Calculated properties

Calculations on a Si dangling bond (backed by two O and one Si) with added F near the interface of SiO2 on Si(111) (1.4 Å into the amorphous SiO2 from interface 1) with r2SCAN (remark: one site in one model; shallow levels aren't counted; a lower structure may be missing) yield a stable charge state throughout the Si band gap of 0.00 e.